Calculated properties

MoRh2Pd (space group Pmmn) | r2SCAN | formation energy -0.17 eV per atom
monoclinic Hf2InTe4 (space group P2/m) | r²SCAN+rVV10 | mean Bader charge (In) 0.62 e | mean Bader charge (Hf) 1.73 e | mean Bader charge (Te) -1.02 e
tetragonal Bi4Hf3Pd4 (space group I-42m) | r2SCAN | electron density of states mass 0.27 m_e | effective density of conduction states at 300 K 3.4e+18 per cm³ | distance to the next conduction band 0.38 eV | hole mass 0.55 m_e | hole density of states mass 2.2 m_e | effective density of valence states at 300 K 8.2e+19 per cm³
tetragonal Al4Ge2NiY2 (space group I4/mmm) | r2SCAN | mean Bader charge (Y) 1.50 e | mean Bader charge (Ni) -4.03 e | mean Bader charge (Al) 1.40 e | mean Bader charge (Ge) -2.28 e
tetragonal Ba4InSr (space group P4/mmm) | r2SCAN | mean Bader charge (Ba) 0.50 e | mean Bader charge (Sr) -0.38 e | mean Bader charge (In) -1.61 e
triclinic ordered Ge0.3125Si0.6875 (space group P1) | r²SCAN shifted to the HSE06 gap | refractive index at 589 nm (at 37° from a) 3.96 | refractive index at 589 nm (at 19° from b) 3.97 | refractive index at 589 nm (nearly perpendicular to the ab plane) 3.98
Fe4NiRh5 (space group P4/mmm) | r2SCAN | unscreened plasma energy of free electrons 5.04 eV | least unscreened plasma energy over polarisations 4.67 eV | sunlight absorbed by an opaque piece 39 % | daylight through a 10 nm film 15 % | width of hyperbolic range 0.00 eV | mean interband ε2 from 800 to 2500 nm 32
Pr2Ti2O5S2 (space group I4/mmm) | r²SCAN shifted to the HSE06 gap (remark: 4f levels left out) | theoretical onset above band gap 0.77 eV | onset of direct absorption at 10 per μm 3.77 eV | direct absorption at 589 nm 0.0069 per μm | efficiency of an ideal solar cell 0.5 μm thick by direct absorption 5.1 %